Computed values

Calculations on the TiNb2O7 (001) surface in P-1, triclinic with r2SCAN yield a surface energy of 0.7 J/m2.

With r2SCAN, we obtain for the Y4Mg3Si2 (113) surface in Amm2, orthorhombic a surface energy of 1.0 J/m2.

Calculations on the BaSrGeSi3 (010) surface in Pnma, orthorhombic with r2SCAN yield a surface energy of 0.6 J/m2.

Calculations on the Fe3ZnC (100) surface in Pm-3m, cubic with r2SCAN yield a surface energy of 1.8 J/m2.

With r2SCAN, we obtain for the YOsIr (301) surface in Imma, orthorhombic a surface energy of 2.2 J/m2.

Calculations on the (02-21) surface of SrTa2O6 in R32 with r2SCAN yield a surface energy of 1.0 J/m2.

With r2SCAN, we obtain for the (011) surface of Cd21PtSe22 in P-1 a surface energy of 0.4 J/m2.

Calculations on the Ag2CdSiTeSe3 (110) surface in Cm, monoclinic with r2SCAN yield a surface energy of 0.3 J/m2.

With r2SCAN, we obtain for the PbAl2S3 (0001) surface in P-31m, trigonal (another cut) (remark: may be polar) a surface energy of 0.5 J/m2.

With r2SCAN, we obtain for the monoclinic CoSb2 (11-1) surface (no spin) a surface energy of 1.1 J/m2.

With r2SCAN, we obtain for the (100) surface of Ta2Te2O9 in Pbcn a surface energy of 0.5 J/m2.

Calculations on the CuAlSi2P4 (110) surface in I-4, tetragonal with r2SCAN+rVV10 yield a surface energy of 1.4 J/m2.